{"formula": "copper (Cu)", "sg": "#225", "case": "Mo_Cu-O_i pair, 108-site supercell, 4.12 Å apart, sharing 1 host neighbour, O beside 6 Cu", "xc": "r2SCAN", "change in relaxation volume upon pair formation [Å³]": 0.1, "maximum displacement d_max of the host atoms [angstrom]": 0.22, "partial charge on molybdenum from Bader analysis [e]": 0.56, "minimum Mo-Cu distance [angstrom]": 2.51, "displacement of Mo from the ideal lattice site [angstrom]": 0.05, "partial charge on oxygen from Bader analysis [e]": -1.15}
{"formula": "aluminum (Al)", "sg": "#225", "case": "interstitial oxygen atom paired with a substitutional phosphorus atom on the aluminum site, 108-site supercell, 4.57 Å apart, sharing 1 host neighbour, O beside 4 Al", "xc": "r2SCAN", "change in relaxation volume upon pair formation [Å³]": 0.7, "maximum displacement d_max of the host atoms [angstrom]": 0.20, "partial charge on oxygen from Bader analysis [e]": -1.86, "minimum O-Al distance [angstrom]": 1.86, "partial charge on phosphorus from Bader analysis [e]": -1.90, "minimum P-Al distance [angstrom]": 2.62}
{"formula": "Ir", "sg": "Fm-3m", "case": "Ti-O pair (Ti on Ir's site and O off-centre on a vacant Ir site), 108-site supercell, 1.87 Å apart, on lattice sites 2.72 Å apart, sharing 2 host neighbours, O beside 2 Ir", "xc": "r2SCAN", "change in relaxation volume upon pair formation [Å³]": -0.1, "maximum displacement d_max of the host atoms [angstrom]": 0.12, "partial charge on titanium from Bader analysis [e]": 1.68, "minimum Ti-Ir distance [angstrom]": 2.68, "displacement of Ti from the ideal lattice site [angstrom]": 0.04, "partial charge on oxygen from Bader analysis [e]": -0.90}